DFT results

[hybrid DFT (HSE06)] Ca2RuSbO7 (Imma): calculated minimum direct band gap = 2.40 eV, crystal density = 5.08 g/cc, ΔE vs. competing phases = 17 meV per atom
[hybrid DFT (HSE06)] Cs4VS4 (P42/nmc, #137): calculated minimum direct band gap = 2.06 eV